Simulation summary

Mn5Sn2Ti (Amm2, orthorhombic), +3% equibiaxial strain in (100), other strain components zero by PBE (remark: doubtful) → net magnetic moment μ 1.26 Bohr magnetons per atom
MnWO4 (manganese tungstate) (P2/c, monoclinic), biaxially strained by +3% in the (100) plane by r2SCAN+rVV10 → net magnetic moment μ 0.83 Bohr magnetons per atom
rutile vanadium dioxide by RPBE → net magnetic moment μ 0.33 Bohr magnetons per atom
LiCrO2 (C2/m) by SCAN → net magnetic moment μ 0.00 Bohr magnetons per atom
Co2In3Si (Fd-3m, cubic) by PBE → net magnetic moment μ 0.00 Bohr magnetons per atom
brucite-type H2MnO2 by rev-vdW-DF2 (remark: not the ground state) → net magnetic moment μ 1.00 Bohr magnetons per atom
Mn2SeTe (P2/m), +3% uniaxial strain along [001], other dimensions held by HSE06 → net magnetic moment μ 0.00 Bohr magnetons per atom
rock-salt erbium antimonide, biaxially strained by +1% in the (111) plane by RPBE → net magnetic moment μ 1.39 Bohr magnetons per atom
MnPS3 (manganese phosphorus trisulfide) (C2/m, monoclinic), biaxially strained by -3% in the (001) plane by LDA → net magnetic moment μ 0.00 Bohr magnetons per atom
MnTe2 (manganese ditelluride) (Pa-3, cubic) by PBEsol → net magnetic moment μ 0.36 Bohr magnetons per atom
Fe3Mo3Sn2 (Amm2, orthorhombic), uniaxially strained by -2.4% along [001] by PBEsol → net magnetic moment μ 0.87 Bohr magnetons per atom
Co4Fe7Ni3 (P4/mmm, tetragonal), under an applied pressure of 16 GPa by r2SCAN+rVV10 → net magnetic moment μ 2.11 Bohr magnetons per atom
HfO6RuSr2 (C2/m, monoclinic), biaxially strained by -0.5% in the (100) plane by PBE → net magnetic moment μ 0.20 Bohr magnetons per atom
CeFeSi (P4/nmm, tetragonal) by PW91 → net magnetic moment μ 0.00 Bohr magnetons per atom
Fe6Ge3LiSn (R3m, rhombohedral), biaxially strained by -0.8% in the (0001) plane by PBE → net magnetic moment μ 1.06 Bohr magnetons per atom
CdCoO4Zn2 (Pm, monoclinic) by PBE → net magnetic moment μ 0.38 Bohr magnetons per atom